Computed values

At the GAM level, Ga2 Pd1 Sc4 Zn1 (No. 166) shows a density of states within about 0.2 eV of the Fermi energy of 0.639 states/eV per atom. According to PBEsol+D3(BJ), a (100)-oriented film of Al1 Mg2 Zn2 (about 13 Å thick (on the ordered crystal's own axes), with Pb for the outermost Mg) (remark: doubtful) has a density of states within about 0.2 eV of the Fermi energy of 0.407 states/eV per atom. According to BEEF-vdW, the (001) surface of In2Sn (C2/m) (6.5 Å film) has a density of states within about 0.2 eV of the Fermi energy of 0.385 states/eV per atom. According to optB88-vdW, a (11-20) slab of Ba1 Pt1 Zn1 (No. 194) (6.6 Å film) has a density of states within about 0.2 eV of the Fermi energy of 0.440 states/eV per atom. At the PBEsol level, a (001) slab of Ag8 Au2 In1 (No. 12) (6.2 Å film) shows a density of states within about 0.2 eV of the Fermi energy of 0.349 states/eV per atom. At the BLYP level, Ni3Ga2Al (P-3m1) shows a density of states within about 0.2 eV of the Fermi energy of 0.415 states/eV per atom. At the r2SCAN level, a (100) slab of Ir1 Pd3 (No. 139) (3.9 Å film) shows a density of states within about 0.2 eV of the Fermi energy of 1.844 states/eV per atom. According to LDA, HfTaSe (P4/nmm) has a density of states within about 0.2 eV of the Fermi energy of 0.621 states/eV per atom. According to vdW-DF3-opt1, the (110) surface of Sc2Ag2Al (Cmmm) (12.6 Å film) has a density of states within about 0.2 eV of the Fermi energy of 0.950 states/eV per atom. At the PBEsol level, a (001) slab of Ga12 Mn1 (No. 204) (3.7 Å film) shows a density of states within about 0.2 eV of the Fermi energy of 0.523 states/eV per atom, a spin polarisation in the vicinity of the Fermi level of -18.03 % and a maximum spin magnetic moment on a single atom of 3.338 Bohr magnetons. At the HSE06 level, the (100) surface of Ag5Cu3 (I4mm) (9.9 Å film) shows a density of states within about 0.2 eV of the Fermi energy of 0.234 states/eV per atom. At the PBEsol level, a (110) slab of Mg1 Ni1 Tb1 (No. 63) (10.4 Å film) shows a density of states within about 0.2 eV of the Fermi energy of 3.028 states/eV per atom, a spin polarisation in the vicinity of the Fermi level of -75.37 % and a maximum spin magnetic moment on a single atom of 5.910 Bohr magnetons. At the PBEsol level, a (110) slab of Ag1 Cu1 Sc1 Y1 (No. 99) (11.9 Å film) shows a density of states within about 0.2 eV of the Fermi energy of 0.798 states/eV per atom. According to HSE06, a (110) slab of Al1 Mg1 Rh2 (No. 123) (8.5 Å film) has a density of states within about 0.2 eV of the Fermi energy of 0.402 states/eV per atom. At the GAM level, Cu2 Hf3 Pt1 Zn3 (No. 189) shows a density of states within about 0.2 eV of the Fermi energy of 0.952 states/eV per atom. According to PBEsol, a (010)-oriented film of Ga1 In2 Mg3 (about 14 Å thick ({110} on the underlying tetragonal axes)) (remark: doubtful) has a density of states within about 0.2 eV of the Fermi energy of 0.420 states/eV per atom.